According to LDA, MgCa2F6 (P-31m) has a CBM effective mass of 0.55 m0.
According to r2SCAN, ordered Cd0.125Zn0.875S0.625Se0.375 (P3m1) has a CBM effective mass of 0.17 m0.
At the HISS level, ordered In0.8Al0.2As (R3m) shows a CBM effective mass of 0.06 m0.
At the r2SCAN level, ordered Cs0.2Rb0.2Li0.6Br (Cm) shows a CBM effective mass of 0.38 m0.
At the PBEsol level, TiSi2C3 (P63mc) shows a CBM effective mass of 1.26 m0.
At the PBEsol level, Sr2ScNbO6 (Fm-3m) shows a CBM effective mass of 0.57 m0.
According to PBEsol, InPOS3 (P1) has a CBM effective mass of 0.44 m0.
At the r²SCAN+D3(BJ) level, LaYGeMoO8 (I-4) (remark: doubtful) shows a CBM effective mass of 2.77 m0.
According to r2SCAN, AlB5Sb5As (Pm) has a CBM effective mass of 0.32 m0.
According to r2SCAN, In3PAs2 (I-4m2) has a CBM effective mass of 0.03 m0.
At the r2SCAN level, ordered CuGa0.5Al0.5O2 (Pmma) shows a CBM effective mass of 0.56 m0.
At the PBEsol level, Rb2BiSbO4 (C2) shows a CBM effective mass of 0.96 m0.